DFT results

1. breaking of the Y-O bond in a cluster model of Y2O3, Y(OH)F(H2O)-OY(OH)2(H2O), on reaction with HF2⁻ in the aqueous phase, with 3 extra explicit water molecules and 1 M etchant, route where the new group first attaches to the metal: PBE0-D3(BJ)/SMD//B3LYP-D4 (remark: this method missed its lab check; rough, as its top isn't a saddle; the metal has fewer neighbors than in many solids, so may react far more easily than its film; the metal may hold too few waters; ωB97M-V's barriers on metals are below measured ones; forms with a further bridge, which can be much lower, were left out) activation free energy at 25 °C (largest rise from the reactants or any earlier minimum) 33.1 kJ/mol, common logarithm of the transition-state theory (TST) rate per bond per second in 1 molar etchant at 25 °C 7.0
2. the aqueous cleavage of the Si-Si bond of Si(SiH3)F2-SiH3 (a cluster model of silicon) by HF, 1 further explicit water, etchant at 1 mol/L, direct path with no adduct: r²SCAN-D4/SMD//B3LYP-D4 (remark: this method missed its lab check) activation free energy at 25 °C (largest rise from the reactants or any earlier minimum) 106.3 kJ/mol, common logarithm of the transition-state theory (TST) rate per bond per second in 1 molar etchant at 25 °C -5.8
3. Zr-O bond breaking by H2O2(aq), without O-O scission, in ZrO2 modeled as a Zr(OH)3-OZr(OH)3 cluster, 3 additional explicit water molecules, 1 M etchant, alternative to the lowest pathway found, incoming group binds to the metal first: ωB97M-V/C-PCM//B3LYP-D4 (remark: this method missed its lab check; the metal has fewer neighbors than in many solids, so may react far more easily than its film; the metal may hold too few waters; ωB97M-V's barriers on metals are below measured ones; forms with a further bridge, which can be much lower, were left out) activation free energy at 25 °C (largest rise from the reactants or any earlier minimum) 80.7 kJ/mol
4. the aqueous cleavage of the Si-O bond of SiF3-OSi(NH2)3 (a cluster model of silicon oxynitride) by HF with H3O⁺, 3 further explicit waters, etchant at 1 mol/L, its parts already together, associative path: ωB97M-V/SMD//B3LYP-D4 (remark: this method missed its lab check) activation free energy at 25 °C (largest rise from the reactants or any earlier minimum) 42.6 kJ/mol, base-10 logarithm of the per-bond Eyring rate in s⁻¹ at 25 °C and a pre-associated etchant concentration of 1 mol L⁻¹ 5.3
5. the aqueous cleavage of the Ga-O bond of Ga(OH)2(H2O)-OGa(OH)2(H2O) (a cluster model of Ga2O3) by HO2⁻ (keeping its O-O bond), 3 further explicit waters, etchant at 1 mol/L, a path on which the metal first binds the new group: ωB97M-V/SMD//B3LYP-D4 (remark: this method missed its lab check; the metal has fewer neighbors than in many solids, so may react far more easily than its film; the metal may hold too few waters; ωB97M-V's barriers on metals are below measured ones; forms with a further bridge, which can be much lower, were left out) activation free energy at 25 °C (largest rise from the reactants or any earlier minimum) 42.2 kJ/mol, common logarithm of the transition-state theory (TST) rate per bond per second in 1 molar etchant at 25 °C 5.4
6. hydrolytic cleavage of the germanium–silicon bond of the SiGe model compound GeH2(SiH3)-SiH3 by H2O in an aqueous medium, +3 explicit H2O, pure H2O, direct, no adduct, not the lowest path found: ωB97M-V/SMD//B3LYP-D4 (remark: this method missed its lab check; ωB97M-V's barriers for Ge and SiGe are far above those from measured etch rates) activation free energy at 25 °C (largest rise from the reactants or any earlier minimum) 195.6 kJ/mol
7. Si-O bond-breaking step in wet etching of low-k SiCOH (modeled by the Si(OSiH3)2(CH3)-OSiH3 cluster) by H2SO4 in water, explicit solvation by 3 extra waters, 1 molar etchant in preassociated form, associative channel: LC-ωPBE-D3(BJ)/SMD//B3LYP-D4 (remark: this method missed its lab check) activation free energy at 25 °C (largest rise from the reactants or any earlier minimum) 82.5 kJ/mol, base-10 logarithm of the per-bond Eyring rate in s⁻¹ at 25 °C and a pre-associated etchant concentration of 1 mol L⁻¹ -1.7
8. aqueous cleavage of the Si-O bond of SiH2(OH)-OSiH3 (a cluster model of hydrogen silsesquioxane) by water (helped by H3PO4), 1 M etchant, 3 more waters treated explicitly, associative channel: LC-ωPBE-D3(BJ)/SMD//B3LYP-D4 (remark: this method missed its lab check) activation free energy at 25 °C (largest rise from the reactants or any earlier minimum) 69.3 kJ/mol, common logarithm of the transition-state theory (TST) rate per bond per second in 1 molar etchant at 25 °C 0.7
9. aqueous-phase Si–H bond breaking induced by HF2⁻ in the SiH2(GeH3)–H cluster representing SiGe, 1 M etchant, 3 more waters treated explicitly, associative channel: PBE0-D3(BJ)/SMD//B3LYP-D4 (remark: this method missed its lab check) activation free energy at 25 °C (largest rise from the reactants or any earlier minimum) 72.6 kJ/mol, common logarithm of the transition-state theory (TST) rate per bond per second in 1 molar etchant at 25 °C 0.1
10. the aqueous cleavage of the Si-N bond of Si(OH)3-NH2 (a cluster model of silicon nitride) by water, 2 further explicit waters, in pure water, associative path: ωB97M-V/C-PCM//B3LYP-D4 (remark: this method missed its lab check; ωB97M-V's Si-N barriers are far below those from measured etch rates) activation free energy at 25 °C (largest rise from the reactants or any earlier minimum) 63.8 kJ/mol, log10 k (Eyring, per bond, k in s⁻¹, 25 °C, pure water) 1.6
11. aqueous cleavage of the In-O bond of In(OH)2(H2O)-OZn(OH)(H2O)2 (a cluster model of an oxide of In, Ga, Zn or Sn, such as IGZO or ITO) by HCl, 3 additional explicit water molecules, 1 M preassociated etchant, incoming ligand binds to the metal first: PBE0-D3(BJ)/SMD//B3LYP-D4 (remark: this method missed its lab check; the metal has fewer neighbors than in many solids, so may react far more easily than its film; the metal may hold too few waters; ωB97M-V's barriers on metals are below measured ones; forms with a further bridge, which can be much lower, were left out) activation free energy at 25 °C (largest rise from the reactants or any earlier minimum) 25.1 kJ/mol, base-10 logarithm of the per-bond Eyring rate in s⁻¹ at 25 °C and a pre-associated etchant concentration of 1 mol L⁻¹ 8.4
12. the aqueous cleavage of the Si-Ge bond of SiH2F-GeH3 (a cluster model of SiGe) by HF, 3 further explicit waters, etchant at 1 mol/L, associative path: r²SCAN-D4/SMD//B3LYP-D4 (remark: this method missed its lab check; ωB97M-V's barriers for Ge and SiGe are far above those from measured etch rates) activation free energy at 25 °C (largest rise from the reactants or any earlier minimum) 64.3 kJ/mol, common logarithm of the transition-state theory (TST) rate per bond per second in 1 molar etchant at 25 °C 1.5
13. the aqueous cleavage of the Si-Si bond of Si(BH3⁻)(SiH3)(OH)-SiH3 (a cluster model of silicon with boron) by water, 3 further explicit waters, in pure water, direct path with no adduct: ωB97M-V/SMD//B3LYP-D4 (remark: this method missed its lab check) activation free energy at 25 °C (largest rise from the reactants or any earlier minimum) 110.2 kJ/mol, log10 k (Eyring, per bond, k in s⁻¹, 25 °C, pure water) -6.5
14. aqueous cleavage of the Si-F bond of Si(OSiH3)3-F (a cluster model of fluorinated SiO2) by H3PO4, 1 M etchant, 3 more waters treated explicitly, associative channel: ωB97M-V/C-PCM//B3LYP-D4 (remark: this method missed its lab check) activation free energy at 25 °C (largest rise from the reactants or any earlier minimum) 78.6 kJ/mol, common logarithm of the transition-state theory (TST) rate per bond per second in 1 molar etchant at 25 °C -1.0
15. water-only wet etch step on an oxidized Zr nitride surface (cluster Zr(OH)3-NH2, Zr-N bond hydrolyzed), hydrolysis in pure water, 3 additional explicit water molecules: r²SCAN-D4/SMD//B3LYP-D4 (remark: this method missed its lab check; the metal has fewer neighbors than in many solids, so may react far more easily than its film; the metal may hold too few waters; ωB97M-V's barriers on metals are below measured ones) activation free energy at 25 °C (largest rise from the reactants or any earlier minimum) 43.4 kJ/mol, log10 k (Eyring, per bond, k in s⁻¹, 25 °C, pure water) 5.2
16. the aqueous oxidation of the Si-Ge bond of Si(GeH3)(OH)2-GeH3 (a cluster model of SiGe) by H2O2 with HF, 3 further explicit waters, etchant at 1 mol/L, its parts already together, an alternative to the lowest path found, multistep oxidation: PBE0-D3(BJ)/SMD//B3LYP-D4 (remark: this method missed its lab check; ωB97M-V's barriers for Ge and SiGe are far above those from measured etch rates) activation free energy at 25 °C (largest rise from the reactants or any earlier minimum) 74.9 kJ/mol